Calculated properties

Within PBEsol, Sr3HfSnO7 in I4mm (+1.5% biaxial strain in the (001) plane) is found to have a harmonic average of the effective mass of holes over crystal directions of 1.354 mₑ, a strain energy per atom of 5.332 meV/atom and an average of the two in-plane principal stresses (tension taken as positive) of 4.073 GPa.
trirutile magnesium tantalate (under uniaxial strain of +1.6% in the [001] direction, other dimensions fixed) was studied in PBE, where its harmonic average of the effective mass of holes over crystal directions equals 1.833 mₑ.
Within PBE, La2ScTaO7 in Cmmm (remark: doubtful) is found to have a harmonic average of the effective mass of holes over crystal directions of 1.497 mₑ.
ScInGe2Al2O8 in Pm (at 3 GPa) was studied in r2SCAN (remark: doubtful), where its harmonic average of the effective mass of holes over crystal directions equals 3.120 mₑ.
LaYAl2O6 in I-42m (-1.5% uniaxial strain along [001]) was studied in PBE (remark: doubtful), where its harmonic average of the effective mass of holes over crystal directions equals 1.168 mₑ.
Mg6SnO7 in R-3m was studied in PBEsol, where its harmonic average of the effective mass of holes over crystal directions equals 1.421 mₑ.
Lu2ScAlO6 in I4/m was studied in PBEsol (remark: doubtful), where its harmonic average of the effective mass of holes over crystal directions equals 1.307 mₑ.
Within PBE, LaScAl2O6 in P4/mmm (remark: doubtful) is found to have a harmonic average of the effective mass of holes over crystal directions of 1.398 mₑ.
MgY2S4 in P-6m2 was studied in LDA, where its harmonic average of the effective mass of holes over crystal directions equals 1.638 mₑ.
Within PBEsol, Na2La2Si3O10 in I4/mmm (-1.6% biaxial strain in the (001) plane) is found to have a harmonic average of the effective mass of holes over crystal directions of 1.264 mₑ, a strain energy per atom of 6.360 meV/atom and an average of the two in-plane principal stresses (tension taken as positive) of -6.155 GPa.
ordered In0.5GaAl0.5O3 in R3 was studied in PBE (remark: doubtful), where its harmonic average of the effective mass of holes over crystal directions equals 1.520 mₑ.
YScB2O6 in R-3 (+3% (0001) biaxial strain, out-of-plane dimension fixed) was studied in PBE, where its harmonic average of the effective mass of holes over crystal directions equals 1.774 mₑ, its strain energy per atom equals 22.71 meV/atom and its average of the two in-plane principal stresses (tension taken as positive) equals 10.62 GPa.
NaAu7O4 in C2/m was studied in r2SCAN, where its harmonic average of the effective mass of holes over crystal directions equals 0.436 mₑ.
ordered Ge0.5Si0.5C in P3m1 was studied in PBE, where its harmonic average of the effective mass of holes over crystal directions equals 0.525 mₑ.
ordered W0.5Mo0.5SSe in P-6m2 was studied in r2SCAN, where its harmonic average of the effective mass of holes over crystal directions equals 0.779 mₑ.
Al4Te2SeS in Pm (+1% biaxial strain in the (100) plane) was studied in PBE, where its harmonic average of the effective mass of holes over crystal directions equals 1.680 mₑ, its strain energy per atom equals 0.814 meV/atom and its average of the two in-plane principal stresses (tension taken as positive) equals 0.463 GPa.